Computed values

Cd₂BeSe₃ in Cc, No. 9 by r2SCAN+D4 => relative permittivity εr (electronic contribution, averaged over directions) 6.290, static refractive index n(0) averaged over directions 2.508